At the LDA level, a two-dimensional crystal of AlGaSeS (P3m1) (1 ML) shows a cleavage energy of 0.15 J/m2.